Sr5Se2S2Te (Immm) by DFT (PBEsol) => mh* (harmonic average over directions) 0.427 m₀
ZnAsP (I212121) by r2SCAN meta-GGA => mh* (harmonic average over directions) 0.241 m₀
ScNbO4 (Cmmm), -1.6% uniaxial strain along [100] by r2SCAN meta-GGA => mh* (harmonic average over directions) 2.016 m₀, ΔE vs. the undeformed cell 4.497 meV per atom, uniaxial tensile stress (negative in compression) -7.031 GPa
BaAlCuS3 (Cmcm) by r2SCAN meta-GGA (remark: doubtful) => mh* (harmonic average over directions) 1.002 m₀
NbVO5 (Cc) by r2SCAN meta-GGA => mh* (harmonic average over directions) 2.603 m₀
Rb2TeBr2Cl2I2 (C2/m), -4.5% uniaxial strain along [010], other dimensions held by r2SCAN meta-GGA => mh* (harmonic average over directions) 1.024 m₀, ΔE vs. the undeformed cell 5.371 meV per atom, uniaxial tensile stress (negative in compression) -0.995 GPa
HfTeHI (R3m) by rVV10 => mh* (harmonic average over directions) 0.627 m₀
InAl5N6 (P3m1), -3% biaxial strain in the (0001) plane, other dimensions held by GLLB-SC (remark: doubtful: the differences between the cells may be largely numerical noise or rounding) => mh* (harmonic average over directions) 0.776 m₀
BeZn3Cd6S2Te8 (P1) by DFT (PBEsol) => mh* (harmonic average over directions) 0.417 m₀
C7H3F2P (P21/m) by r2SCAN+D3(BJ) (remark: doubtful) => mh* (harmonic average over directions) 4.674 m₀
HgZn3SSe3 (Cm), +2.4% biaxial strain in the (001) plane, other dimensions held by DFT (PBEsol) => mh* (harmonic average over directions) 0.141 m₀, ΔE vs. the undeformed cell 10.70 meV per atom, mean in-plane normal stress in the tension-positive convention 3.091 GPa
C4H16Cl6N2Pt (Immm), -2.4% uniaxial strain along [100] by mBEEF (remark: doubtful) => mh* (harmonic average over directions) 5.100 m₀
ZnN6 (C2) by r2SCAN meta-GGA => mh* (harmonic average over directions) 1.709 m₀, median ħω of optical transitions 6.212 eV
cubic Cs2AgBiBr6, at 1.5 GPa by DFT-LDA => mh* (harmonic average over directions) 0.286 m₀
Mg2CdZnTe4 (Cm) by DFT (PBEsol) => mh* (harmonic average over directions) 0.353 m₀
Ag3TiF7 (R3m) by DFT-LDA (remark: doubtful) => mh* (harmonic average over directions) 3.161 m₀
K3Na2AuO2Te (P-4m2), +1% biaxial strain in the (001) plane by r2SCAN+D4 => mh* (harmonic average over directions) 1.568 m₀, ΔE vs. the undeformed cell 0.934 meV per atom, mean in-plane normal stress in the tension-positive convention 0.553 GPa
GaB4As3PSb (P1), at 12 GPa by BLYP+D3(BJ) => mh* (harmonic average over directions) 0.243 m₀
C3H9ClSi (P21/m), +1% biaxial strain in the (100) plane by HSE06+D3 (remark: doubtful) => mh* (harmonic average over directions) 2.252 m₀
hexagonal delafossite ScCuO2 by r2SCAN meta-GGA (remark: doubtful) => mh* (harmonic average over directions) 1.916 m₀
Ba2ZrSnO6 (P4/mmm) by HISS (remark: doubtful) => mh* (harmonic average over directions) 1.115 m₀
Pb2BiTaO6 (C2/m), -3% biaxial strain in the (100) plane by rev-vdW-DF2 => mh* (harmonic average over directions) 0.524 m₀, ΔE vs. the undeformed cell 21.56 meV per atom, mean in-plane normal stress in the tension-positive convention -7.783 GPa
NaYCo4O8 (F-43m) by DFT (PBEsol) (remark: doubtful) => mh* (harmonic average over directions) 5.401 m₀
Cu2CdSiS4 (I-42m) by DFT (PBEsol) => mh* (harmonic average over directions) 0.488 m₀, median ħω of optical transitions 4.961 eV